| crystal | functional | conduction band offset (β-Al0.25In0.5Ga1.25O3 relative to β-In0.25Ga1.75O3) [eV] | theoretical Eg(β-In0.25Ga1.75O3) [eV] | theoretical Eg(β-Al0.25In0.5Ga1.25O3) [eV] |
|---|---|---|---|---|
| β-In0.25Ga1.75O3/β-Al0.25In0.5Ga1.25O3 heterojunction grown on β-In0.25Ga1.75O3(001) | a dielectric-dependent hybrid + spin-orbit coupling | 0.027 | 4.739 | 4.629 |